Calculations on tantalum molybdenum nitride (Ta2MoN3) (R32) with HSE12s yield a volume of 10.3 Å³ per atom.